r²SCAN+rVV10+SOC predicts that a (11-20)-oriented surface of hexagonal WSi2 (P6222) (5.3 Å thick) has a surface energy per unit area of 2.55 J/m2. LDA gives a (001)-oriented surface of monoclinic HfO2 (13.2 Å thick) an electron affinity χ of 3.79 eV. Experimentally, HfO2 (phase not stated) has an electron affinity of 2.7 eV. PBE+D3(BJ) predicts that a sheet of Ge3H (with Cl for the outermost H) has an E_vac − E_VBM of 5.95 eV. PBE+D3(BJ) gives monoclinic NbMoReS6 (niobium molybdenum rhenium sulfide) (Cm) a directionally averaged hole effective mass (harmonic mean) of 0.779 m0.